Simulation summary

Q: What does HSE06 hybrid DFT give for BrCs$_2$IO$_8$ in I$\bar{4}$m2 (remark: doubtful: the cell and its end members may not have kept one structure)?
A: The energy of mixing from CsO4Br and CsO4I in the I41/amd structure is 0.996 meV/atom.